Computed values

r2SCAN+D3(BJ) predicts that BiSbOS₂ (P4/nmm, tetragonal) has a hole mass (harmonic mean over directions) of 0.051 m_e. MS-B86bl gives chalcopyrite MgSiP₂ (I-42d, tetragonal) (-1.5% uniaxial strain along [110]) a hole mass (harmonic mean over directions) of 0.398 m_e. rVV10 predicts that C₆H₄ClN₃ (P-1, triclinic) (remark: doubtful) has a hole mass (harmonic mean over directions) of 4.204 m_e. mTASK gives C₅FeO₅ (C2/c, monoclinic) (at 2 GPa) (remark: doubtful) a hole mass (harmonic mean over directions) of 7.822 m_e.